[PBEsol] (11-20)-oriented TaWN surface [P3m1], thickness t = 4.6 Å: surface energy γ = 2.68 J/m²
[r²SCAN+SOC] (001)-oriented La2WN4 surface [Fddd], thickness t = 6.6 Å: ionization potential (IP) = 5.06 eV
[PBEsol+DMFT] MnFeSi4 [P4/mmm]: largest local d moment surviving at long times in the paramagnet = 0.451 Bohr magnetons, largest instantaneous d-shell magnetic moment = 1.802 Bohr magnetons
[PBEsol] Y5N [R-3m]: volume = 25.6 Å^3/atom
[HSEsol] Ag2CuInS4 [I-4], (100) surface, 8.4 Å film: electron work function = 5.67 eV
[r²SCAN+rVV10] MnTe2S6 [C2/m], 2D sheet, 1 layer thick: ionization potential (IP) = 5.74 eV
[LDA] CdZn5Se3Te3 [Cm], Li substituting for Zn (site 3 of 5), 1 in 15 (remark: doubtful: it includes the strain energy of another functional's geometry): ΔE_sub = -0.53 eV
[HSE06] (100)-oriented NaAuO2 surface [Cmcm], thickness t = 9.0 Å: mean NN distance = 2.073 Å, film thickness t from the outermost nuclear positions = 7.320 Å, shortest interatomic distance = 1.983 Å
[PBEsol] LuCu2Si2 [I4/mmm], (100) surface, 5.8 Å film (remark: doubtful): density of states N(E) averaged over approximately E_F ± 0.2 eV = 0.476 states/eV per atom
[PET-OMat-S (machine-learned potential)] LaPt2SnP [P4/nmm] (remark: without LO-TO splitting): top zone-centre optical mode = 301 cm-1
[r²SCAN+D3(BJ)-ATM] (11-20)-oriented Na2Li2SrP2 surface [R-3m], thickness t = 6.6 Å: surface energy γ = 0.90 J/m²
[HISS] Bi2Sb2Ga2Te9 [C2/m], sheet, 1 layer (remark: doubtful: this k-mesh is coarse for a metal): CBM depth below vacuum = 4.51 eV